PbSn2O6 in P321; DEVSIM, from AMSET on HSE06's bands; nFET on-current Ion: 908 μA/μm